Crystal, Case, Theory, Remark, Transition level above valence band of Si (0/-2) [eV], Transition level above valence band of Si (-1/-2) [eV]
O_i near the interfaces of the HfO2/SiO2/Si(001) stack, "0.1 Å into the amorphous SiO2 from interface 2, the first interface of SiO2 with HfO2, bonded to 1 Hf + 1 O + 1 Si at charge 0, bonded to 1 Hf + 1 Si at charge -2", r2SCAN, one site in one model; one charge is only metastable; the defect moves or rebonds away from this site; its depth differs with its charge; the same calculation in HSE06 missed its lab check, -1.76, -2.63